crystal & case & functional & remark & isotropic ³³S hyperfine coupling a [MHz] & axial ³³S hyperfine coupling b (A∥ = a + 2b) [MHz] \\
\hline
2H-aluminium nitride & S_N-Be_Al complex, charge +1, spin 1/2, about Cs symmetry, nucleus: S with 1 Be at 2.04 Å and 3 Al at 2.21 to 2.30 Å, part of the defect, 3.11 Å from the atom with the most spin & DD-PBE0 on HSE06 geometries & the isotropic part lacks core polarization & 7.82 & 4.23 \\